Computed values

According to r2SCAN+rVV10, the reaction O-H* + Hf(NMe2)4 → O-Hf(NMe2)3* + HNMe2 (Hf(NMe2)4 = tetrakis(dimethylamido)hafnium) at a full inhibitor layer of butanethiol (bound by BuSH + OH* → C4H9S* + H2O; 5.2 per nm²) on amorphous InGaZnO₄ surface bearing 6.9 OH groups per nm² (in-plane cell area 1.16 nm²) (remark: not checked against measurements; from a constrained structure, not a true saddle; one patch of a glass that a learned potential made; the slab has a lower form) has a ΔE‡ relative to the separated reactants of 4.30 eV, an activation energy from the adsorbed state of 5.02 eV and a shift of the transition-state energy by the inhibitor, inhibited less uninhibited surface, each at its best site of 6.28 eV.